pristine molybdenum (110) substrate, W atom (in F3W; bonded to 3 F, and to 2 Mo of the surface) of the adsorbed product of the step WF4* → WF3* + F* (earlier: WF6 dissociates at its bond to F, then the fragment gives F to the face), areal coverage of 0.89 per square nanometer; PBEsol ΔSCF on r2SCAN+rVV10 geometries (remark: its lab check passed, but had no case like this; its calibration, in a metal, may not carry over; the product may have lower forms; less sure for a transition metal in a compound); W 4f7/2 binding energy (referenced to the Fermi level, calibrated to one measured line) 31.93 eV
pristine tungsten (110) substrate, surface W atom (bonded to 10 W, and to O of the adsorbate; 0.1 Å above the adsorbate-free surface's top heavy atom; one of 3 alike) beside intact adsorbed EtCOOH, areal coverage of 0.88 per square nanometer; r2SCAN ΔSCF on r2SCAN+rVV10 geometries (remark: its lab check passed, but had no case like this); W 4f7/2 binding energy (referenced to the Fermi level, calibrated to one measured line) 31.38 eV; W 4f7/2 binding energy shift relative to the substrate peak -0.01 eV; W 4f7/2 initial-state shift vs. the substrate line 0.16 eV; W 4f7/2 XPS shift due to final-state effects, measured from the substrate's own peak -0.17 eV
amorphous HfO2 with 6.7 OH per nm², W atom (bonded to 6 F, and to O of the surface) of intact adsorbed WF6, coverage 0.84 per nm²; r2SCAN ΔSCF on r2SCAN+rVV10 geometries (remark: its lab check passed, but had no case like this; one small patch, and a learned potential made the glass; partly dissociated, with a bond stretched by over 18%; its calibration, in a metal, may not carry over; a bond of the surface opens; less sure, as electrons probably drifted into a level that the hole pulls down; functionals disagree widely; less sure for a transition metal in a compound); EB(W 4f7/2) (adsorbate-free surface E_vac = 0, calibrated to one experimental line) 41.61 eV
NiSi(010) (clean surface, Pnma indexing, b = shortest axis), W atom (bonded to O and 4 Cl, and to Si and Ni of the surface) of intact adsorbed WOCl4, areal coverage of 0.89 per square nanometer; RPBE ΔSCF on r2SCAN+rVV10 geometries (remark: its lab check passed, but had no case like this; the thin slab distorts; the surface is metastable, as it has a lower form; its calibration, in a metal, may not carry over; at best metastable, as a reacted form is lower; less sure for a transition metal in a compound); W 4f7/2 binding energy (referenced to the Fermi level, calibrated to one measured line) 32.57 eV
Ru(0001)-p(2×2)-O (θ = 1/4, hcp sites), W atom (in Cl3OW; bonded to O and 3 Cl, and to O and Ru of the surface) of reacted WOCl4 (split into Cl3OW (on O and Ru) and Cl (on Ru)), areal coverage of 0.99 per square nanometer; RPBE ΔSCF on r2SCAN+rVV10 geometries (remark: its lab check passed, but had no case like this; its calibration, in a metal, may not carry over; other products may be lower; less sure for a transition metal in a compound); W 4f7/2 binding energy (referenced to the Fermi level, calibrated to one measured line) 32.70 eV
gaseous dichlorodioxotungsten (WO2Cl2), W atom (bonded to 2 O and 2 Cl), isolated, in vacuum; r2SCAN ΔSCF on r2SCAN+rVV10 geometries (remark: its lab check passed, but lacked some of these elements; its calibration, in a metal, may not carry over; less sure for a transition metal in a compound); EB(W 4f7/2) (E_vac = 0, calibrated to one experimental line) 42.32 eV
(101) surface of α-cristobalite SiO₂ with a single-silanol density of 4.9 nm⁻², W atom (in C2H5F4W; bonded to 4 F and C, and to O of the surface) of the adsorbed product of the step O-WF5* + BEt3 → O-WEtF4* + BEt2F (earlier: WF6 binds at O-H and loses F as HF), areal coverage of 0.61 per square nanometer; HSE06 ΔSCF on r2SCAN+rVV10 geometries (remark: its lab check passed, but had no case like this; its calibration, in a metal, may not carry over; the product may have lower forms; less sure, as electrons probably drifted into a level that the hole pulls down; functionals disagree widely; less sure for a transition metal in a compound); EB(W 4f7/2) (adsorbate-free surface E_vac = 0, calibrated to one experimental line) 43.59 eV
bare tetragonal W2N(001), of the β-Mo2N type; r2SCAN ΔSCF on r2SCAN+rVV10 geometries (remark: its lab check passed, but had no case like this; the surface is metastable, as it has a lower form; its calibration, in a metal, may not carry over); binding energy of tungsten 4f7/2 core electrons in the bulk interior, relative to the Fermi energy and calibrated to one measured line 31.97 eV
monoclinic HfO2(010) between W(110) electrodes, W atom (bonded to 10 W at 2.56 to 3.27 Å; in the electrode's outer plane) in a stack; r2SCAN ΔSCF (remark: atoms' shifts narrowly missed their lab check; one small model of the interface); W 4f7/2 binding energy relative to the Fermi level, calibrated to one measured line 30.74 eV; W 4f binding energy shift relative to the average peak position in the electrode interior -0.29 eV
gaseous bis(cyclopentadienyl)dihydridotungsten (WCp2H2), W atom (bonded to 2 H and 10 C), isolated molecule; PBEsol ΔSCF on r2SCAN+rVV10 geometries (remark: its lab check passed, but lacked some of these elements; its calibration, in a metal, may not carry over; less sure for a transition metal in a compound); EB(W 4f7/2) (E_vac = 0, calibrated to one experimental line) 37.06 eV
W(110)/amorphous SiO₂/W(110) with an excess of 1.8 O atoms nm⁻², W atom (bonded to 1 O at 2.34 Å and 10 W at 2.65 to 3.18 Å; in the electrode's outer plane) in a stack; r2SCAN ΔSCF (remark: atoms' shifts narrowly missed their lab check; one small model of the interface; the stack has a lower, rebuilt form); W 4f7/2 binding energy relative to the Fermi level, calibrated to one measured line 31.01 eV; W 4f binding energy shift relative to the average peak position in the electrode interior -0.10 eV
amorphous Al2O3 between W(110) electrodes with 6.2 more O per nm², W atom (bonded to 2 O at 1.97 to 2.36 Å and 8 W at 2.71 to 3.27 Å; in the electrode's outer plane) in a stack; LAK ΔSCF on r2SCAN geometries (remark: atoms' shifts narrowly missed their lab check; one small model of the interface; the stack has a lower, rebuilt form); W 4f7/2 binding energy relative to the Fermi level, calibrated to one measured line 31.64 eV; W 4f binding energy shift relative to the average peak position in the electrode interior 0.45 eV
gaseous bis(tert-butylimido)bis(dimethylamido)tungsten (W(NtBu)2(NMe2)2), W atom (bonded to 4 N), isolated, in vacuum; PBEsol ΔSCF on r2SCAN+rVV10 geometries (remark: its lab check passed, but lacked some of these elements; its calibration, in a metal, may not carry over; less sure for a transition metal in a compound); EB(W 4f7/2) (E_vac = 0, calibrated to one experimental line) 37.87 eV
clean (001)-oriented C54 TiSi₂ surface, W atom (bonded to 6 C, and to Si of the surface) of intact adsorbed W(CO)6, areal coverage of 0.64 per square nanometer; PBEsol ΔSCF on r2SCAN+rVV10 geometries (remark: its lab check passed, but had no case like this; the thin slab distorts; the surface is metastable, as it has a lower form; its calibration, in a metal, may not carry over; at best metastable, as a reacted form is lower; less sure for a transition metal in a compound); W 4f7/2 binding energy (referenced to the Fermi level, calibrated to one measured line) 31.24 eV
orthorhombic Hf₀.₅Zr₀.₅O₂ film between (001)-oriented tungsten electrodes, with 6.0 extra oxygen atoms per square nanometer, W atom (bonded to 1 O at 1.85 Å and 7 W at 2.66 to 3.20 Å; in the electrode's outer plane that the polarization points away from) in a stack; PBEsol ΔSCF on r2SCAN geometries (remark: atoms' shifts narrowly missed their lab check; one small model of the interface; the stack has a lower, rebuilt form); W 4f7/2 binding energy relative to the Fermi level, calibrated to one measured line 31.38 eV; W 4f binding energy shift relative to the average peak position in the electrode interior 0.33 eV; initial-state W 4f binding-energy shift with respect to the average line position in the electrode interior 0.45 eV; screening part of the W 4f XPS chemical shift, measured from the mean peak position inside the electrode -0.12 eV